Simulation summary

| Crystal | Symmetry | System | Functional | Remark | Adsorption energy per F atom (against ½ F2, negative if bound, without zero-point energy) [eV] |
|---|---|---|---|---|---|
| Nb | Im$\bar{3}$m | self-supporting film (orientation (110), thickness 0.7 nm), 3-atomic-layer slab, ordered F adsorption on the top side at a coverage of 6.4 × 10¹⁴ atoms/cm² | r2SCAN | not checked against measurements | -4.99 |